RPBE//rev-vdW-DF2 gives CF on the (0001) surface of ruthenium precovered with 3.9 carbon atoms per nm² (surface cell area 1.02 nm²) (remark: the same calculation in rev-vdW-DF2 missed its lab check on clean surfaces; the search may have missed a lower arrangement of the layer) a formation energy referenced to gas-phase CH₄, HF and H₂ of 2.05 eV and a change in E_ads with respect to the pristine surface (positive = less strongly bound) of 0.48 eV.